Simulation summary

Al1 Ga1 P1 Sb1 in P3m1
functional: GGA-PBE
maximum phonon frequency at Γ (simulation cell): 363.5 cm⁻¹

F4 Li1 Na3 in Pm-3m
functional: GGA-PBE
maximum phonon frequency at Γ (simulation cell): 322.4 cm⁻¹